First-principles data

According to B3LYP-D4/C-PCM with 12 explicit outer waters, the aqueous species In(C2H7O7P2)(H2O)4²⁺ (octahedral, singlet, ligand bound by 2 phosphoryl O, protonated at alcohol O and phosphoryl O ×3; ligand, in any protonation state: 1-hydroxyethane-1,1-diphosphonate) has a mean In–O_phosphoryl distance of 2.167 Å, an average In–OH₂ bond length of 2.197 Å, a number of H-bonds donated to outer-shell waters of 11 and a number of H-bonds accepted by the solute from the outer waters of 4.
According to HSE06, sulfur interstitial embedded in the layer of an unsupported 1T-PtS2 monolayer (remark: depends on the cell's size; the same atoms are lower as another defect; a hybrid suits the metal reservoir poorly; not checked against measurements) has a ΔHf for q = 0 with α-S as the reservoir of 3.98 eV, a formation energy in charge state 0 with the chemical potentials at the Pt-rich limit of 4.70 eV and a formation energy in charge state 0 with the chemical potentials at the S-rich limit of 3.98 eV.
According to a mean-field microkinetic model on r2SCAN+rVV10//rev-vdW-DF2 (worse than guessing on published processes), thermal Mo ALD on Mo(321) from cyclopentadienylmolybdenum dicarbonyl nitrosyl followed by O2 (doses: 10 Pa for 2 s then 100 Pa for 10 s, with 5 s purges) (remark: this model missed its lab check; every site acts as a step edge in the model; the model has no sink for the precursor's carbon, so any that stays limits growth; saturation is unsure, as dense layers rebuild the surface; no growth of Mo, with solid MoO2 favoured; that may be false, as this functional puts deposition too far uphill; not yet steady) has a net Mo loading per cycle at T = 200 °C of 0.017 atoms/nm².
At the r2SCAN ΔSCF on r2SCAN+rVV10 geometries level, a Zr atom (bonded to 3 N and 5 C, and to Si of the surface) of intact adsorbed ZrCp(NMe2)3 on Si(100)-p(2×2) (clean, buckled dimers) (adsorbed at an areal density of 0.85/nm²) (remark: not checked against measurements; partly dissociated, with a bond stretched by over 18%; less sure for a transition metal in a compound) shows an initial-state part of the Zr 3d5/2 shift (relative to Zr bonded to 3 N and 5 C in gaseous ZrCp(NMe2)3) of 3.04 eV.
At the rev-vdW-DF2//r2SCAN+rVV10 level, the etch reaction Ir(s) + HCOOH(g) → Ir(HCOO)(g) + 0.5 H2(g) of elemental Ir in bulk form (Fm-3m) (remark: only r2SCAN+rVV10 has a lab check's verdict; another spin state is close in energy) shows an overall reaction energy per removed atom of 6.84 eV.
At the r2SCAN ΔSCF level, a nitrogen monovacancy (V_{N}) in zinc-blende boron nitride (charge +1, atom: B with 3 N at 1.52 Å, 1.7 Å from the defect) (remark: such values missed their lab check, which had only other elements) shows a B 1s core-level shift relative to the perfect crystal of 0.22 eV, an initial-state component of the boron 1s XPS chemical shift, referenced to the defect-free host of 1.06 eV and a screening contribution to the B 1s binding-energy shift with respect to the pristine crystal of -0.84 eV.
According to HSE06 on r2SCAN+rVV10 geometries, antipolar orthorhombic (Pbca) HfO2 with Al on 6.25% of the cation sites and Nb on 6.25% of the cation sites (stress-free, one quasi-random Hf28Al2Nb2O64 cell) (remark: not checked against measurements) has a calculated bandgap (counting any defect levels) of 4.61 eV.
At the r2SCAN + Boltzmann transport with a constant relaxation time level, LuCd3 (Cmcm) (r2SCAN structure, axes c < a < b) (remark: this method missed its lab check on Hall coefficients for a constant mean free path; the mean Hall coefficient's sign depends on the scattering that is assumed) shows an ordinary RH (B ∥ a, B → 0, 295 K) of -1.20 ×10⁻¹⁰ m³/C, an ordinary Hall coefficient R0 at 295 K in a weak field parallel to b (negative for electron-like carriers) of -0.547 ×10⁻¹⁰ m³/C, a normal Hall coefficient at 295 K in a weak magnetic field parallel to c (negative for n-type conduction) of -0.159 ×10⁻¹⁰ m³/C and an orientationally averaged weak-field ordinary Hall coefficient at 295 K of -0.635 ×10⁻¹⁰ m³/C.
At the r2SCAN-D4//ωB97X-D3(BJ) level, the gas-phase dissociative electron attachment e⁻ + SbCl2(NMe2) → SbCl2 + NMe2⁻ (remark: not checked against measurements) shows a thermochemical reaction threshold ΔE(0 K) of 1.77 eV.
According to r2SCAN+rVV10, scandium-doped bulk GaN in the graphite-like hexagonal phase (sheets held planar, 50% doping on a cation basis, dopants filling neighboring sheets one by one) (Ga24Sc24N48 supercell, zero stress) (remark: not checked against measurements) has a ΔE vs. wurtzite (B4) of 82.0 meV per formula unit.
According to r²SCAN, a nitrogen–hydrogen defect pair (N_{O}–H_{i}) in ferroelectric orthorhombic hafnium oxide (charge 0, at a 3-fold site of O, C1 symmetry, local vibrational mode: the 2nd highest of 3, a bend or wag of H across its bond to N) has a harmonic frequency of 945 cm⁻¹ and a localised-mode wavenumber in the harmonic approximation for ¹⁵N rather than ¹⁴N on the defect's N site of 942 cm⁻¹.
At the RPBE + Boltzmann transport level, LiPd (P-6m2) (remark: the same calculation in r2SCAN missed its lab check) shows an electron mean free path λ along a at 295 K, from the ρλ product and the phonon-limited resistivity of 36.5 nm, a c-axis electron mean free path at 295 K, ρλ/ρph of 37.4 nm, an a-axis electron mean free path at 295 K (current-weighted average) of 38.6 nm and a current-weighted average electronic mean free path in the c direction at 295 K of 41.2 nm.
According to ωB97M-V/C-PCM//B3LYP-D4 with no outer waters, the aqueous equilibrium [Cu(H2O)4]⁺ + NO3⁻ ⇌ [Cu(NO3)(H2O)3] + H2O (ligand, in any protonation state: nitrate) (remark: the same calculation in ωB97M-V/SMD missed its lab check) has a lg K for complex formation at 25 °C of 1.6.
At the ωB97X-D3(BJ) level, the exchange reaction SiCl(CH3)3(g) + Al(CH3)3(g) → Si(CH3)4(g) + Al(CH3)2Cl(g) shows a length of the newly formed Si–C bond in the first product of 1.88 Å, a BO_Mayer(Si–C) of the new bond in product 1 of 1.12, a Hirshfeld partial charge on the Si atom of the first product of 0.39 e, an Al–Cl internuclear separation for the new bond in the second-listed product of 2.11 Å, a Mayer bond order (MBO) of the newly formed Al–Cl bond in the second product of 1.14 and a q_Hirshfeld(Al) in product 2 of 0.58 e.
According to r2SCAN+rVV10, wurtzite GaN alloyed with Nd at 16.7% of the cation sites (unstressed single-domain crystal, disorder represented by a single Ga40Nd8N48 quasirandom cell) (remark: not checked against measurements) has a piezoelectric tensor component e33 of 1.02 C m⁻², a piezoelectric tensor component e31 of -0.54 C m⁻², a piezoelectric tensor component e15 of -0.40 C m⁻² and a clamped-film piezoelectric coefficient e31,f of -0.91 C m⁻².
According to scalar-relativistic r2SCAN, an isolated pair of neutral Re and Pb atoms (lowest electronic state found) has a highest occupied molecular orbital energy at a separation of 0.45 Å of -3.30 eV, a highest occupied molecular orbital energy at a separation of 0.5 Å of -3.51 eV, a highest occupied molecular orbital energy at a separation of 0.6 Å of -5.10 eV, a highest occupied molecular orbital energy at a separation of 0.7 Å of -5.49 eV, a highest occupied molecular orbital energy at a separation of 0.8 Å of -5.47 eV and a highest occupied molecular orbital energy at a separation of 0.9 Å of -5.57 eV.
According to PBE0-D3(BJ) on r2SCAN+rVV10 geometries, the reaction Si-CH3 + HCl → Si-Cl + CH4 of one molecule with one Si-CH3 bond in hydrogenated amorphous silicon carbonitride (SiCN:H) with 39% H (modelled as Si36N22C28H54) (at one 1.87 Å bond picked as typical, with the attacked Si bonded to 1 H and 3 C, and the leaving C to 3 H and 1 Si at angles of 105°, 113° and 114° to the bond) (remark: the glass is a bond-switching model; the highest of 2 saddles; a higher saddle may lie on the way) has a calculated electronic gap of the cell at k = 0 in the transition state (TS) of 5.13 eV.
At the r²SCAN level, an In atom (bonded to 5 O and 1 H; to 5 O without the defect; 1.93 Å from the defect) at interstitial H (charge -1; as H on metal; nearest metals In at 1.9 Å, In at 1.9 Å, Ga at 2.8 Å, Ga at 2.9 Å and In at 3.2 Å) in amorphous 4:2:3 indium-gallium-zinc oxide (remark: such values missed their lab check, which had only other elements; a learned potential made the glass; usually not the lowest form at this charge) shows an indium-115 quadrupolar coupling C_Q of -172 MHz and a quadrupolar asymmetry parameter ηQ of 0.08.
According to HSE06 + Boltzmann transport with a constant mean free path, V3Zn2N (P4132) (r2SCAN lattice parameters and atomic positions) (remark: the same calculation in r2SCAN missed its lab check; this method found a gap on its coarse mesh, which may be false) has an apparent carrier concentration from the magnitude of the mean Hall coefficient at 295 K of 0.190 ×10²² cm⁻³ and a Hall mobility at 295 K divided by the mean free path in nm of 6.23 cm2/V·s.
According to HSE06-D3(BJ) on r2SCAN+rVV10 geometries, one helium atom on defect-free free-standing hexagonal bilayer SiO2 (remark: r2SCAN+rVV10 missed its lab check on the few such cases measured; partly strain, at r2SCAN+rVV10's lattice constant) has a ΔETS for permeation (vs. free gas) of 0.096 eV, a permeation barrier from the physisorbed state of 0.122 eV and an energy barrier from the in-pore well to the highest point of the permeation path of 0.121 eV.
According to r²SCAN, O at the coincidence-site-lattice interface Ru(0001)/β-Si3N4(0001) (on the most strongly compressed Ru site, 1.58 nm²/solute, 25:3 matched surface cells, rotated 30°, Si3N4 strained by 2.6%/2.6%) (remark: not checked against measurements; an idealized interface, with no sites tried inside the Si3N4) has a solute trapping energy relative to an interstitial site in bulk Ru, negative if trapped of -0.94 eV.
According to RPBE on r2SCAN+rVV10 geometries, a wurtzite-phase AlN(0001) layer between two rhodium (001) contacts held at the same potential (film thickness 8 cation planes, face-centered cubic rhodium strained in-plane to match the film, atomically sharp interfaces, single-domain state) (remark: the same calculation in r2SCAN+rVV10 missed its lab check; includes any change in the interface's bonding) has a ΔφBn on switching P from pointing toward the electrode to pointing away from it of 0.07 eV.
At the r2SCAN with a full core hole level, an O atom (neighbours Zn at 1.96 Å (which has 4 O), In at 2.18 Å (6 O), In at 2.26 Å (6 O), In at 2.38 Å (6 O); 3.27 Å from the defect) at an O vacancy (charge 0; the missing O was bonded to 1 In and 3 Zn; nearest metals Zn at 1.8 Å, Zn at 1.8 Å, Zn at 1.8 Å, In at 2.2 Å and Zn at 3.1 Å) in amorphous In-Zn oxide (In:Zn = 1:3) (1 eV broadening, energy scale calibrated to ZnO's measured peak) (remark: such values missed their lab check; a learned potential made the glass; includes a lasting rearrangement of the glass) shows an O K-edge absorption onset at a cross section of 0.25 Mb of 531.05 eV, an O K-edge XAS centroid (528–548 eV) of 538.15 eV, an O K-edge XAS peak position (1st of 2 peaks) of 532.5 eV and an energy of the 2nd of 2 peaks in the O K-edge XANES of 537.8 eV.
According to ωB97X-D3(BJ), gaseous Ga(C2H5)(CH3)2 has a permanent dipole moment of 0.08 D.
At the r2SCAN ΔSCF on r2SCAN+rVV10 geometries level, a Hf atom (in Cl2Hf; bonded to 2 Cl, and to 3 N of the surface) of reacted HfCl4 (split into Cl2Hf (on N and Si) and 2 × Cl (on Si)) on bare β-Si3N4(10-10) (coverage 0.76 per nm²) (remark: not checked against measurements; other products may be lower; less sure for a transition metal in a compound) shows a ΔBE_initial(Hf 4f7/2) vs. Hf bonded to 4 Cl in HfCl4(g) of 0.20 eV.
According to HSE06 on r2SCAN geometries, an O atom (bonded to 2 Ga and 1 Zn; 3.20 Å from the defect) at interstitial H (charge -1; as a hydroxyl; nearest metals Ga at 2.5 Å, Ga at 2.6 Å, Ga at 2.6 Å, Ga at 2.7 Å and Ga at 2.8 Å) in amorphous Ga-Zn-O with Ga:Zn = 5:1 (remark: such values missed their lab check; a learned potential made the glass; metals trap two of the electrons, and in HSE06 such forms are almost never as stable as charge +1) has a C_Q(¹⁷O) of 5.28 MHz.
According to r2SCAN-D4//ωB97X-D3(BJ), gaseous Rh(NMe2)⁻ (doublet, anion of: (dimethylamido)rhodium) has a quartet–doublet electronic energy gap (EQ − ED) of 0.12 eV.
According to transition-state theory on RPBE//r2SCAN+rVV10, the etch step CHF3(g) → CHF2 (on 1 S) + F (on 2 Mo) (CHF3 breaking its C-F bond) on monolayer MoS2, with one top S in 16 missing (1.40 nm² cell) (remark: not checked against measurements; its electronic state is in doubt) has a base-10 logarithm of the forward rate per unoccupied site in s⁻¹, from the gas at 1 Torr, 25 °C of -33.3, a base-10 logarithm of the forward rate per unoccupied site in s⁻¹, from the gas at 1 Torr, 250 °C of -17.8 and a base-10 logarithm of the forward rate per unoccupied site in s⁻¹, from the gas at 1 Torr, 600 °C of -9.3.
At the r2SCAN+rVV10 with PBEsol's Born charges and ε∞ level, the anatase phase of TiO2 ((100) film at -3% biaxial strain, space group Imma, the ideal anatase cell's axes, single domain at 0 K and fixed strain) (remark: this method missed its lab check; its symmetry isn't settled) shows an effective dielectric constant perpendicular to the film plane over a ±1 MV/cm field range of 92.1, an out-of-plane induced polarization at 1 MV/cm of 8.06 μC/cm2 and a stored energy density at an out-of-plane field of 1 MV/cm of 3.91 J/cm³.
At the B2GP-PLYP-D3(BJ)//ωB97X-D3(BJ) level, dissociative ionization of gas-phase H2NO by electron impact to give NH2⁺ + O + 2e⁻ (remark: not checked against measurements) shows a thermochemical reaction threshold ΔE(0 K) of 14.79 eV.
At the PBEsol level, polar orthorhombic (Pca21) Hf0.5Zr0.5O2 with Al on 3.12% of the cation sites, Ga on 3.12% of the cation sites and compensating vacancies on 1.56% of the O sites (stress-free, one quasi-random Hf15Zr15AlGaO63 cell) (remark: not checked against measurements) shows an ε∞ (mean) of 5.24.
According to scalar-relativistic LDA, an isolated pair of neutral Pd and Bi atoms (lowest electronic state found, relative to the separate atoms) (remark: not checked against measurements) has an interatomic potential at 0.9 Å of 506.4 eV, an interatomic potential at 1 Å of 320.6 eV and an interatomic potential at 1.1 Å of 207.2 eV.